Simulation summary

We ran DFT-r2SCAN on the (0001) facet of MoP (space group P-6m2, hexagonal) (top layer a half-occupied layer of P, then Mo) and found that its work function is 5.44 eV.
We ran DFT-r2SCAN on the (0001) facet of Hf4N5Sc (space group R-3m, rhombohedral) (top layer a half-occupied layer of Sc, then N) and found that its work function is 3.64 eV.